Simulation summary

[RS-DDH] 2H-stannic sulfide: theoretical Eg (direct) = 2.782 eV; vs observed: smallest direct gap 2.88 eV (CdI2 type, single crystal, forbidden direct transitions, optical absorption)
[HSE06] BiAlO3 in C2/m, no. 12, +1% (001) biaxial strain: theoretical Eg (direct) = 4.348 eV, strain energy Es = 1.303 meV per atom, mean in-plane stress (negative in compression) = 1.732 GPa